Computed values

At the PET-OMat-S (machine-learned potential) level, rhombohedral InAl4P3As2 (R3m) shows a G_VRH of 39.86 GPa, a Hill Young's modulus EH of 100.7 GPa, a Poisson's ratio from the Hill-averaged bulk and shear moduli of 0.263, a Vickers hardness HV from an empirical formula of 6.018 GPa, a polycrystalline longitudinal sound velocity of 6.070 km/s and a polycrystalline shear wave velocity of 3.441 km/s.
According to r2SCAN, NaTlGa2Te4 (I422) has a G_VRH of 14.20 GPa, a Hill Young's modulus EH of 35.81 GPa, a highest Γ-point phonon frequency of the simulation cell of 229.3 cm-1, a mixing enthalpy with respect to I4/mcm TlGaTe2 and I4/mcm NaGaTe2 of -1.326 meV per atom, a Poisson's ratio from the Hill-averaged bulk and shear moduli of 0.261 and a polycrystalline longitudinal sound velocity of 2.701 km/s.
At the SevenNet-l3i5+D3(BJ) (machine-learned potential) level, rhombohedral BiSbSe3 (R3m) shows a G_VRH of 17.72 GPa, a Hill Young's modulus EH of 46.13 GPa, an elastic stiffness constant C11 of 73.66 GPa, an elastic stiffness constant C12 of 30.27 GPa, an elastic stiffness constant C13 of 28.51 GPa and an elastic stiffness constant C33 of 41.76 GPa.
According to SevenNet-l3i5 (machine-learned potential), rhombohedral TiNiSi4 (R-3m) has a G_VRH of 34.97 GPa, a Hill Young's modulus EH of 95.20 GPa, an elastic stiffness constant C11 of 134.4 GPa, an elastic stiffness constant C12 of 98.04 GPa, an elastic stiffness constant C13 of 89.88 GPa and an elastic stiffness constant C33 of 225.8 GPa.